* GaInO4Zn (space group P2/m), zinc–oxygen divacancy, Ga and Zn ordered in rows, charge +1, spin 1/2, on the O site with 2 Ga and 2 Zn at a mean 1.99 Å, about C1 symmetry, nucleus: In with 6 O at 2.13 to 2.23 Å, 2.22 Å from the atom with the most spin: PBEsol on HSE06 geometries (remark: the isotropic part lacks core polarization) isotropic ¹¹⁵In hyperfine coupling a -121 MHz, axial ¹¹⁵In hyperfine coupling b (A∥ = a + 2b) 0.87 MHz
* bixbyite In2O3 (space group Ia-3), Mg-on-In substitution, charge +1, spin 1, on the In site with 6 O at a mean 2.19 Å, about C1 symmetry, nucleus: In with 5 O at 2.09 to 2.20 Å, 3.7 Å from the atom with the most spin: DD-PBE0 on HSE06 geometries (remark: a lower, rearranged state exists; the isotropic part lacks core polarization) isotropic ¹¹⁵In hyperfine coupling a -82.1 MHz, axial ¹¹⁵In hyperfine coupling b (A∥ = a + 2b) 0.61 MHz